We ran r2SCAN+SOC on triclinic Al3Ag4 [#1] and found that its density of states N(E) averaged over approximately EF ± 0.4 eV is 0.289 states/eV per atom.